Calculated properties

ordered Mg0.5Cd0.5O in R-3m was studied in r2SCAN+rVV10, where its formation enthalpy equals -2.11 eV/atom.